Crystal & Symmetry & System & Theory & Result & measured \\
\hline
C4H4N8O2 & P21/c & at 3 GPa & HSE06+D3(BJ) & calculated minimum direct energy gap 3.489 eV & - \\
AlB3As4 & #160 & under uniaxial strain of +2% in the [1-100] direction & HSE12 & calculated minimum direct energy gap 1.737 eV & - \\
Al2Ca3S5Se & #146 & - & r2SCANh & calculated minimum direct energy gap 3.190 eV & - \\
Hf4Ba5Se13 & #139 & - & r2SCAN & calculated minimum direct energy gap 0.971 eV & - \\
PbHOBr & #186 & - & r2SCAN & calculated minimum direct energy gap 3.558 eV & - \\
CdI2-type silicon disulfide & - & P = 2 GPa & HSE06+D3 & calculated minimum direct energy gap 2.902 eV; orientationally averaged effective hole mass (harmonic average) 0.458 m0 & - \\
Ga4InPAs4 & #160 & P = 4 GPa & GW (G0W0@r2SCAN) & calculated minimum direct energy gap 1.312 eV & - \\
HfZnCu2Se3Te & #8 & - & PBEsol & calculated minimum direct energy gap 0.752 eV & - \\
AuLaCaSSe2 & #63 & - & WC & calculated minimum direct energy gap 1.119 eV & - \\
ScGa6As7 & R3m & - & PBEsol & calculated minimum direct energy gap 0.536 eV & - \\
scheelite-type barium molybdate & #88 & under uniaxial strain of +3% in the [100] direction & DD-r2SCANH & calculated minimum direct energy gap 6.990 eV & unstrained BaMoO4 (scheelite, I41/a): optical gap = 4.47 eV (powder, ball-milled 30 min at 850 rpm, crystallite size 27 nm, UV-Vis absorption) \\
ordered Sn0.375Ge0.625Se & #1 & - & HSE06 & calculated minimum direct energy gap 1.470 eV & - \\